DFT results

Crystal, Symmetry, Case, measured, Method, Remark, Specific surface energy [J m-2]
brookite O2Ti, -, "(010)-oriented surface, t_film = 13.8 Å", "O2Ti (brookite, Pbca): mean surface energy = 1 J/m² (calorimetry)", PBE+U, doubtful: it includes the strain energy of another functional's geometry, 1.11
Cu2LaSn2, #129, "(100)-oriented surface, t_film = 4.5 Å", -, PET-OMat-S (machine-learned potential), -, 0.85
Rh, -, "(111)-oriented surface, t_film = 8.9 Å", -, r²SCAN, -, 2.19
Si2TaTi, #187, "(010)-oriented surface, t_film = 5.8 Å", -, vdW-DF-cx, doubtful: it includes the strain energy of another functional's geometry, 2.36
CdTe, -, "(110)-oriented surface, t_film = 9.2 Å", -, CHGNet 0.3.0 (machine-learned potential), -, 0.07
CdTe2Zn, #156, "(11-20)-oriented surface, t_film = 11.0 Å", -, DFT-LDA, doubtful: it includes the strain energy of another functional's geometry, 0.34
NaCl-type PSc, -, "(001)-oriented surface, t_film = 15.8 Å", -, vdW-DF-cx, doubtful: it includes the strain energy of another functional's geometry, 1.06
NiZnAl4, I422, "(100) surface, 12.1 Å film", -, GGA-PBEsol, -, 1.32
wurtzite MgSe, -, "(10-10)-oriented surface, t_film = 18.3 Å", -, PBE+D3(BJ), doubtful: it includes the strain energy of another functional's geometry, 0.60
L11 PdPt, -, "(11-20)-oriented surface, t_film = 8.4 Å", -, PET-OMat-S (machine-learned potential), -, 1.81
α-cristobalite GeO2, #92, "(001)-oriented surface, t_film = 10.8 Å", -, MACE-MPA-0+D3(BJ) (machine-learned potential), -, 1.51
B2 RuSi, -, "(110)-oriented surface, t_film = 6.2 Å", -, PW91, doubtful: it includes the strain energy of another functional's geometry, 1.71